Task: estimate the LAK on r2SCAN geometries result for an O atom (bonded to 3 Ga; 3.81 Å from the defect) at an O vacancy holding two H (charge +2; as one H on metal and a hydroxyl; the missing O was bonded to 1 In and 3 Ga; nearest metals Ga at 1.9 Å, Ga at 2.2 Å, Ga at 2.3 Å, In at 2.5 Å and Ga at 3.6 Å) in amorphous InGaO_x (In/Ga = 1/5) (remark: such values missed their lab check; a learned potential made the glass).
Answer: oxygen-17 quadrupolar coupling C_Q 4.86 MHz

Task: estimate the scalar-relativistic r2SCAN result for the isolated neutral Pd–Tl diatomic system (lowest electronic state found, spin-unrestricted) (remark: spin-contaminated, so the true ground state's may differ).
Answer: number of unpaired electrons (n<sub>α</sub> − n<sub>β</sub>) at r = 0.5 Å 1

Q: What does r²SCAN give for an In atom (bonded to 5 O; 3.59 Å from the defect) at interstitial H (charge -1; as H on metal; nearest metals In at 1.9 Å, In at 2.1 Å, In at 3.6 Å, In at 3.7 Å and In at 3.8 Å) in amorphous InZnO_x (In/Zn = 2/1) (remark: such values missed their lab check, which had only other elements; a learned potential made the glass; usually not the lowest form at this charge)?
A: The nuclear quadrupole interaction constant C_Q(¹¹⁵In) is 252 MHz and the asymmetry parameter of the nuclear quadrupole interaction is 0.39.

Task: estimate the PBE0-D3(BJ)//ωB97X-D3(BJ) result for the gas-phase reaction MoOCl4 + C6H5OH → MoO(OC6H5)Cl3 + HCl (second reactant: a molecular model of a phenolic hydroxyl; surface modeled: an oxidised carbon mask, or a resist) (remark: not checked against measurements).
Answer: heat of reaction ΔH at 298 K -35.2 kJ mol⁻¹

Q: What does harmonic transition-state theory on r2SCAN+rVV10//rev-vdW-DF2 give for the elementary step *NH<sub>2</sub> + *O → *NH + *OH on the Si-terminated (011) surface of IrSi (b < a < c setting) (remark: the same calculation in rev-vdW-DF2 missed its lab check on barriers)?
A: The log10(k<sub>rev</sub>/s⁻¹) at 300 °C, per site at unit coverages is 11.8.

Q: What does ωB97M-V/SMD//B3LYP-D4 with no outer waters give for the aqueous conversion of [Mg(SO4)(H2O)5] (octahedral, singlet, ligand bound by 1 sulfuryl O) to [Mg(SO4)(H2O)4] (trigonal bipyramidal, singlet, ligand bound by 1 sulfuryl O) (balanced by liquid water; ligand, in any protonation state: sulfate) (remark: not checked against measurements)?
A: The ΔG°(25 °C) is 17.3 kJ mol⁻¹.

Q: What does transition-state theory on HSE06-D3(BJ)//r2SCAN+rVV10 give for (benzene)(1,3-cyclohexadiene)ruthenium adsorbed on a full inhibitor layer of acetic acid (bound by AcOH + OH* → C2H3O2* + H2O; 3.4 per nm²) on amorphous SiO2 with 4.1 OH per nm² (1.45 nm² cell, gas at 10 Pa) (remark: not checked against measurements; one patch of a glass that a learned potential made; the slab has a lower form; with estimated vibrations)?
A: The log10 of the fractional coverage of physisorbed or chemisorbed intact molecules in equilibrium with the gas at 250 °C, not counting reactions is -7.3.

Task: estimate the rev-vdW-DF2 result for an ordered monolayer of the phosphonic acid C6H7O3P (R-PO(OH)2 → RPO3* + H2, R = phenyl) on bare Cu(100) substrate (3.94 molecules per nm², 2 per cell).
Answer: average number of molecule–surface bonds 4 per molecule and mean d(O_mol–Cu_surf) 1.97 Å

Task: estimate the DD-RSH-CAM result for the point defect Ru<sub>Ba</sub> in tetragonal BaTiO<sub>3</sub> (remark: the perfect host is probably unstable at 0 K; a charge may not be stable; a further charge may be stable).
Answer: lowest stable net charge -2 e

Task: estimate the r2SCAN with semicore states result for an O atom (bonded to 2 In and 2 Ga at 1.92 to 2.26 Å) in amorphous InGaO_x (In/Ga = 2/1) (defect-free, quenched sample 2) (remark: such values missed their lab check; a learned potential made the glass).
Answer: oxygen-17 quadrupolar coupling C_Q 1.77 MHz

Task: estimate the scalar-relativistic Hartree-Fock result for an isolated pair of neutral Rh and Bi atoms (lowest electronic state found, head-on collision, by centre-of-mass energy) (remark: not checked against measurements; lacks spin-orbit coupling, which matters here).
Answer: apsis of the collision at 1 eV 2.301 Å, apsis of the collision at 3 eV 2.109 Å, apsis of the collision at 10 eV 1.836 Å, apsis of the collision at 30 eV 1.577 Å and apsis of the collision at 100 eV 1.283 Å

Q: What does harmonic transition-state theory on r2SCAN+rVV10//rev-vdW-DF2 give for hydrogenation of the surface acac ligand to Hacac* by HCOOH*, leaving HCOO*, on Ir(111) (Hacac: acetylacetone (enol), acac: acetylacetonate) (remark: the same calculation in rev-vdW-DF2 missed its lab check on barriers)?
A: The common logarithm of the rate constant of the forward reaction in s⁻¹ per site, at 200 °C and unit coverages is 12.3, the common logarithm of the rate constant of the forward reaction in s⁻¹ per site, at 300 °C and unit coverages is 12.3, the common logarithm of the rate constant of the forward reaction in s⁻¹ per site, at 400 °C and unit coverages is 12.3 and the log10(k<sub>rev</sub>/s⁻¹) at 300 °C, per site at unit coverages is 7.6.

Task: estimate the B2GP-PLYP-D3(BJ)//ωB97X-D3(BJ) result for the gas-phase dissociative electron attachment e⁻ + MoEtCl4 → MoCl4⁻ + C2H5 (remark: not checked against measurements).
Answer: reaction threshold energy from thermochemistry at 0 K -1.60 eV

Q: What does HSE give for O-deficient, Cd-doped monoclinic Hf<sub>0.5</sub>Zr<sub>0.5</sub>O<sub>2</sub> (P21/c), 3.12% of cation sites holding Cd and 1.56% of O sites empty for charge neutrality (stress-free, one quasi-random Zr16Hf15CdO63 cell) (remark: not checked against measurements)?
A: The average high-frequency dielectric constant ε<sub>∞</sub> is 4.36.

Task: estimate the r²SCAN result for Zn<sub>0.67</sub>Mg<sub>0.33</sub>O (wurtzite), Y content 4.17% of cation sites, compensating cation vacancies 2.08% of cation sites (stress-free, one quasi-random Zn29Mg16Y2O48 cell, single domain) (remark: not checked against measurements).
Answer: stiffness matrix element C11 192 GPa, stiffness matrix element C12 115 GPa, stiffness matrix element C13 98 GPa, stiffness matrix element C33 165 GPa and stiffness matrix element C44 44 GPa

Task: estimate the PBEsol + Boltzmann transport result for Ta/NiAl(100) (CsCl type, Al termination, 1 adatom/cell) (131 Å² surface cell) (remark: the same calculation in r2SCAN missed its lab check on pure metals).
Answer: diffuse scattering fraction 1 - p (0 for specular scattering) 0.411, dρ/d(1/t) per surface in the thick-film limit 4.71 μΩ cm nm, cross section for diffuse scattering per defect 50.9 Å² and Δ(ρd) at 1 defect/nm², relative to the clean surface 5.84 μΩ cm nm